Calculated properties

Ti2N (space group P42/mnm) (anti-rutile-type structure, in tension along [100], other stresses relaxed) was studied in r²SCAN, where its bond distance r_Ti–N (bond with the largest elongation, ε_tensile = 27.5%) equals 2.572 Å, its bond distance r_Ti–N (bond with the largest elongation, ε_tensile = 30%) equals 2.625 Å, its bond distance r_Ti–N (bond with the largest elongation, ε_tensile = 32.5%) equals 2.679 Å, its bond distance r_Ti–N (bond with the largest elongation, ε_tensile = 35%) equals 2.730 Å and its bond distance r_Ti–N (bond with the largest elongation, ε_tensile = 37.5%) equals 2.777 Å.